Calculated properties

Calculations on YPSe2S2 [P-1, #2] with r2SCAN+rVV10 yield an elastic constant C45 of -1.2 GPa, an elastic constant C46 of -2.6 GPa and an elastic constant C56 of 4.3 GPa.